With r²SCAN+U, we obtain for K2NpBr4Cl2 in #12 a formation energy per atom of -1.95 eV/atom.